First-principles data

[SevenNet-0 (machine-learned potential)] LaCo2Pt3 (space group Cmmm): mean atomic volume = 17 Å3/atom
[hybrid DFT (HSE06)] ZrVS4 (space group Pc), (010) surface, 12.0 Å film (remark: doubtful: it includes the strain energy of another functional's geometry): surface formation energy = 0.8 J m⁻²